crystal  space group  system  method  remark  result
L12 Ni3Sn  Pm-3m  +1.6% uniaxial strain along [001], other dimensions held  DFT (r2SCAN)  -  nearest-neighbor distance averaged over all atoms 2.608 Å; smallest first-neighbour distance of nickel 2.608 Å; maximum first-shell bond length around nickel 2.629 Å
VTl3Se2S2  Fmm2  -  DFT (r2SCAN)  -  V/N 28.7 Å3/atom
MgCd3Se3S  R3m  -  DFT (PBEsol)  -  bulk modulus 53 GPa
Mn3GaN  Pm-3m  -  hybrid DFT (HSE06)  -  formation energy from the elements -0.21 eV per atom
GaIrMgSr  R3m  on the lattice of SrMgNiGa  DFT (r2SCAN)  -  ρph(300 K) in the ab plane 23.59 μΩ·cm; phonon contribution to the c-axis resistivity at room temperature 227.0 μΩ·cm; total EPC strength λ 0.625; electronic mean free path at room temperature 5.120 nm
NbRu3N4  Pm-3m  -  DFT (PBEsol)  -  V/N 9.9 Å3/atom
Cs2K2H3Br  Pmmm  -  DFT (PBEsol)  -  bulk modulus 12 GPa
RhScLa  P4/nmm  -  DFT (r2SCAN)  -  V/N 23.9 Å3/atom
Cu4Cd4As3P  I4mm  on the lattice of Mg4Cu4As3P  HISS  -  computed energy band gap 0.00 eV
Y4Zr2C5N  Cm  -  hybrid DFT (HSE06)  -  density of electronic states g(E) within roughly 0.4 eV on either side of the Fermi level 0.413 states/eV per atom; mixing energy relative to Y2ZrN3 and Y2ZrC3 in the P-3m1 structure -1.535 meV/atom
Co2SbAsTe2  P21  -  PET-MAD-S 1.6 (machine-learned potential)  -  polycrystalline shear modulus in the Voigt-Reuss-Hill approximation 77.60 GPa; E_Hill 186.6 GPa; VRH Poisson's ratio 0.202; polycrystalline longitudinal elastic wave velocity vl 5.032 km/s; vt (polycrystal) 3.074 km/s; Debye temperature derived from elastic moduli 377.4 K
SnGe3S2Se2  R3m  -  PET-OMat-S (machine-learned potential)  -  V/N 23.7 Å3/atom
1T-SiTe2  P-3m1  -  r²SCAN+D3(BJ)  doubtful  density of electronic states g(E) within roughly 0.4 eV on either side of the Fermi level 0.371 states/eV per atom
Zn4BeS4Te  R3m  -3.6% uniaxial strain along [11-20]  DFT (PBEsol)  without LO-TO splitting  top zone-centre optical mode 589 1/cm
Zn2AgNi2Ca  P-3m1  -  AM05  -  V/N 16.2 Å3/atom
BiSeO  I4/mmm  +2% uniaxial strain along [001]  DFT (r2SCAN)  -  V/N 20.9 Å3/atom